Q: What does DFT (PBEsol) give for neutral antisite Mn on the Ga sublattice (Mn_Ga) in Hf2Mn3Ga (#166) (24-atom host supercell)?
A: The mean outward shift of the defect site's first shell of neighbours is -0.031 Å and the largest shift of a host atom is 0.033 Å.

Task: estimate the r2SCAN meta-GGA result for a Pb-on-As substitution (Pb_As) (site 4 of 4) in Hf2Zr2Ni3As8 (#115) (6.25% Pb substitution).
Answer: density of states within about 0.4 eV of the Fermi level 0.459 states/eV per atom